Computed values

Si<sub>2</sub>C<sub>3</sub> (space group R-3m) | rVV10 | lattice parameter a 2.792 angstrom | c 45.47 angstrom | mass density 2.993 g/cc | mean nearest-neighbour distance 1.751 angstrom
Ga<sub>2</sub>PAs (space group Cm), +3.6% (010) biaxial strain | DFT (PBEsol) | lattice parameter a 13.66 angstrom | b-axis lattice constant 3.856 angstrom | c 11.53 angstrom | mass density 4.472 g/cc | mean nearest-neighbour distance 2.404 angstrom | shortest P–X distance (X in the first shell) 2.383 angstrom
Co<sub>3</sub>Au (space group Pm-3m) | DFT (PBEsol) | lattice parameter a 3.647 angstrom | mass density 12.79 g/cc | mean nearest-neighbour distance 2.579 angstrom | shortest Co–X distance (X in the first shell) 2.579 angstrom | largest Co–ligand distance in the first coordination shell 2.579 angstrom
HfMo3N4 (space group P-3m1), -1.5% biaxial strain in the (0001) plane | r2SCAN meta-GGA | lattice parameter a 2.855 angstrom | c 11.54 angstrom | mass density 10.64 g/cc | mean nearest-neighbour distance 2.178 angstrom | shortest N–X distance (X in the first shell) 2.168 angstrom | largest N–ligand distance in the first coordination shell 2.247 angstrom